BiInS3 (Ama2) | r²SCAN+rVV10 | electrons per atom (filled shells, Bi 6s) 1.9 | band centre from the valence band top (filled shells, Bi 6s) -9.81 eV | electrons per atom (filled shells, Bi 6p) 2.2 | electrons per atom (filled shells, In 5s) 1.0 | band centre from the valence band top (filled shells, In 5s) -6.03 eV | electrons per atom (filled shells, In 5p) 1.5
Ce3OsI3 (P2_1/m) | r²SCAN+rVV10 | nearest neighbours (Ce–Os) 2.60 Å | nearest neighbours (Ce–I) 3.24 Å
RbKOsCl6 (P312) | r²SCAN+rVV10 | distance to the next valence band of its spin 0.48 eV
Ta5Ru6Sb (Immm) | r²SCAN | formation energy -0.36 eV/atom
Pb2(BO3)F (P63/m) | r²SCAN | gap slope with pressure -14.7 meV/GPa | calculated gap slope with log volume 0.48 eV | calculated least direct gap slope with log volume 0.48 eV | hydrostatic bulk modulus 32.7 GPa
Li2CdSiO4 (Pnma) | r²SCAN | bulk modulus 89 GPa
BiMo2F11 (Ibam) | r²SCAN+U | net magnetic moment 0.00 μB/atom
RbTaCl6 (R-3m) | r²SCAN+rVV10 | energy above hull 18 meV/atom | cohesive energy 4.01 eV/atom | density 3.58 g/cm³ | formation energy with spin-orbit coupling -1.874 eV/atom; vs experimental value: RbTaCl6 (phase not stated): formation enthalpy = -1363.9 kJ/mol, or -1.767 eV/atom (single crystal, 298 K)